With r2SCAN, we obtain for HfSiC2 (space group R3m) (+1.2% biaxial strain in the (0001) plane) an E_strained − E_unstrained of 4.004 meV atom⁻¹ and a mean biaxial stress (tension positive) of 3.978 GPa.

Calculations on SrGaGeH (space group P3m1) ((0001) plane strained biaxially by +3%) with MS2 yield an E_strained − E_unstrained of 14.84 meV atom⁻¹ and a mean biaxial stress (tension positive) of 4.190 GPa.

With PET-OMat-S (machine-learned potential), we obtain for antifluorite Be2C ((001) plane strained biaxially by -1.5%) an E_strained − E_unstrained of 5.699 meV atom⁻¹ and a mean biaxial stress (tension positive) of -8.942 GPa.

Calculations on hexagonal ZnS (uniaxial strain ε = +2.4% along [0001]) with SevenNet-0 (machine-learned potential) yield an E_strained − E_unstrained of 3.590 meV atom⁻¹ and a tension-positive uniaxial stress of 2.398 GPa.